First-principles data

Fe6 Ge6 Tb1 (Cmcm, No. 63) was studied in DFT (r2SCAN), where its formation energy from the elements equals -0.21 eV/atom.